the gas-phase insertion TaF5 + SiHCl → Ta(SiHClF)F4 by ωB97X-D3(BJ) → change in entropy from reactants to products at 298 K and 1 bar -148.3 J/(mol K), change in zero-point energy on reaction 10.8 kJ mol⁻¹
activated complex through which TiH$_2$F$_2$ and SiH$_4$ exchange ligands in the gas phase to form TiH$_3$F and SiH$_3$F, reaction path with 2S+1 = 1 by ωB97X-D3(BJ) → imaginary-mode wavenumber (magnitude) 195 1/cm, titanium–silicon interatomic distance for the additional bond joining the reactants 2.91 Å, Mayer bond index of the additional Ti–Si bond joining the two reactants 0.22, Hirshfeld fragment charge (first reactant) -0.03 e
amorphous multicomponent oxide with In, Ga and Zn cations in a mole ratio of 1:2:1, Ga atom (with a share of the trapped electrons; neighbours O at 1.89, 1.93 and 1.98 Å; nearest metal In at 2.60 Å; 2.78 Å from the defect) at interstitial H (charge -1; as a hydroxyl; nearest metals Zn at 2.3 Å, Zn at 2.4 Å, Zn at 2.6 Å, Ga at 2.8 Å and Ga at 3.5 Å) by LAK ΔSCF on r²SCAN geometries (remark: not checked against measurements; a learned potential made the glass; metals trap two of the electrons, and in HSE06 such forms are almost never as stable as charge +1; includes a lasting rearrangement of the glass; without the cell's charged background, about 0.2 eV higher per unit of positive charge) → Ga 2p BE shift vs. mean Ga BE of the defect-free film -0.12 eV
isolated slab with 12 metal-atom layers built from bulk ferroelectric Pca21 ZrO$_2$ in the (011) orientation, without surface passivation, polar axis along [001] by r²SCAN+rVV10 (remark: not checked against measurements; it may have no barrier to the lower form; only metastable) → interlayer separation Δz between cation planes 7 and 8 (plane 1 at the positive polar surface) 1.758 Å, interlayer separation Δz between cation planes 8 and 9 (plane 1 at the positive polar surface) 1.877 Å, interlayer separation Δz between cation planes 9 and 10 (plane 1 at the positive polar surface) 1.689 Å, interlayer separation Δz between cation planes 10 and 11 (plane 1 at the positive polar surface) 1.999 Å, interlayer separation Δz between cation planes 11 and 12 (plane 1 at the positive polar surface) 1.488 Å